{"formula": "SnScMg2", "sg": "No. 123", "xc": "PBEsol", "volume [Å³/atom]": 21.2}
{"formula": "BaIr2Sn2", "sg": "I4/mmm", "xc": "SevenNet-l3i5 (machine-learned potential)", "lowest optical phonon at the zone centre (negative if imaginary) [cm⁻¹]": 14.19}